Within r²SCAN, CoTa3S6 (P6_322) is found to have a mass per unit volume of 7.60 g/cm³, an E_hull (compound itself excluded from the hull) of -16 meV per atom, an E_coh per atom of 5.80 eV atom⁻¹ and a density of states at the Fermi level of 0.32 per eV per atom.
Within r²SCAN, Pd5Pt3SiAs15 (R3) is found to have a mass per unit volume of 8.68 g/cm³, an E_hull (compound itself excluded from the hull) of 23 meV per atom, an E_coh per atom of 3.96 eV atom⁻¹ and a density of states at the Fermi level of 0.25 per eV per atom.
Within r2SCAN+rVV10, Ba2RhZn (P63/mmc) is found to have a mass per unit volume of 5.25 g/cm³, an E_hull (compound itself excluded from the hull) of -32 meV per atom, an E_coh per atom of 3.31 eV atom⁻¹ and a density of states at the Fermi level of 0.76 per eV per atom.
BaMnP2O7 (P-1) was studied in r2SCAN+U, where its mass per unit volume equals 4.16 g/cm³ and its E_hull (compound itself excluded from the hull) equals -7 meV per atom.